Simulation summary

| formula | functional | result | measured |
|---|---|---|---|
| manganese(II) aluminate spinel | DFT (PBE) | volumetric mass density 4.072 g/cm³; ⟨dNN⟩ 1.953 angstrom; a-axis lattice constant 8.263 angstrom; average nearest-neighbor distance at the 4-coordinate Mn site 2.019 angstrom | density 4.04 g/cm³ (spinel, X-ray density), a = 8.241 Å (spinel) |
| NiAs-type manganese monoselenide | DFT (PBE) | volumetric mass density 5.799 g/cm³; ⟨dNN⟩ 2.676 angstrom; a-axis lattice constant 3.786 angstrom; c lattice constant 6.178 angstrom; average nearest-neighbor distance at the 6-coordinate Se site 2.676 angstrom | a = 3.87, c = 6.3 Å (NiAs type, powder, 4.2 K, neutron diffraction); MnSe (Fm-3m): density 5.45 g/cm³ |